Calculated properties

1. R3m phase of InGaZnO<sub>4</sub> with niobium impurities occupying 4% of the gallium lattice sites (4.9×10²⁰ per cm³), Ga/Zn layer-ordered crystal, periodic neutral dopants on C<sub>s</sub> sites, pristine r2SCAN cell, no SOC: r2SCAN meta-GGA (remark: not checked against measurements) no. of mobile electrons per dopant atom 2
2. Si(111), with one H on each top Si atom, etch step (*Si)GeCl3 + HF(g) + H2O(g) → *SiH + GeCl3F(g) + H2O(g) (HF breaking the last Ge-Si back bond, with H2O as the proton's relay), 1.15 nm² cell: HSE06-D3(BJ)//r2SCAN+rVV10 (remark: r2SCAN+rVV10 missed its lab check on barriers) activation barrier relative to the adsorbed reactants 2.96 eV, barrier height relative to the separated reactants 2.18 eV, reverse barrier height measured from the adsorbed product state 2.12 eV